First-principles data

formula; space group; system; theory; result
YNiB2; Amm2; at 2 GPa; r2SCAN+rVV10+SOC; "DOS within ~0.2 eV of EF 0.578 states/eV per atom; Fermi-surface average of vF 2.824 10⁵ m/s"
MnVCo6Ga4; C2/m; -; GGA-PBEsol; average volume per atom 11 Å³ per atom
ScGa2AlN4; No. 38; -; GGA-PBEsol; "transverse acoustic velocity vT in polycrystalline form 3.970 km s⁻¹; ΘD (elastic) 580.0 K"
ZrPt2Cu; No. 139; on the lattice of TiPt2Cu; HISS; calculated energy band gap 0.0 eV